First-principles data

When a neutral vacancy on the niobium sublattice (VNb) in CrNb (Pm-3m) (32-atom host supercell, Cr-rich regime) is calculated with hybrid DFT (HSE06) (remark: doubtful: it includes the strain energy of another functional's geometry), the formation energy is 5.96 eV.
When a neutral rubidium interstitial (Rb<sub>i</sub>) in RbHS (R3m) (supercell of 36 atoms) is calculated with hybrid DFT (HSE06) (remark: doubtful), the net spin moment of the cell is 1 μB.
We ran hybrid DFT (HSE06) on the (11-20) facet of Co<sub>2</sub>Cu<sub>2</sub>In<sub>3</sub>Sb<sub>3</sub> (P3m1) (slab thickness = 4.1 Å) and found that its calculated band gap is 0.00 eV.
We ran DFT (LDA) on Cu<sub>2</sub>CaSrP<sub>2</sub> (P-3m1) and found that its density of states within about 0.4 eV of the Fermi level is 0.172 states/eV per atom.